NbVMoO8 in P1 was studied in r2SCAN, where its total magnetic moment per atom equals 0.0 Bohr magnetons per atom.
tetragonal CaNi2Si5 in No. 99 was studied in r2SCAN, where its ρ equals 4.18 g/cm³, its atomisation energy per atom equals 4.73 eV atom⁻¹ and its electronic density of states at the Fermi level N(E_F) equals 0.25 per eV per atom.